[PBEsol] PtRu2GaAl2 in #65, (100) surface, film thickness 8.5 Å (remark: doubtful: it includes the strain energy of another functional's geometry): surface energy γ = 2.3 J/m2
[WC] TaNb2Al9 in #71, (001) surface, film thickness 11.5 Å (remark: doubtful: it includes the strain energy of another functional's geometry): surface energy γ = 2.2 J/m2
[PET-MAD-S 1.6 (machine-learned potential)] Cd3Hg2S3Se2 in #160, (11-20) surface, film thickness 4.3 Å: surface energy γ = 0.3 J/m2
[SevenNet-0 (machine-learned potential)] rock salt TiN, (001) surface, film thickness 12.6 Å: surface energy γ = 1.4 J/m2
[MACE-MPA-0+D3(BJ) (machine-learned potential)] wurtzite InP, (10-10) surface, film thickness 10.9 Å: surface energy γ = 0.7 J/m2 [expt.: InP (F-43m): surface energy 0.86 J/m² ((110) face, fracture surface energy)]
[PBE] δ1-MoN, (11-20) surface, film thickness 5.7 Å: surface energy γ = 1.8 J/m2
[r2SCAN] Al2O3 in #58, (010) surface, film thickness 14.6 Å (remark: doubtful: it includes the strain energy of another functional's geometry): surface energy γ = 1.8 J/m2 [expt.: Al2O3 (phase not stated): mean surface energy 0.905 J/m² (polycrystal)]
[LAK] AlN in #225, (110) surface, film thickness 15.7 Å (remark: doubtful: it includes the strain energy of another functional's geometry): surface energy γ = 3.4 J/m2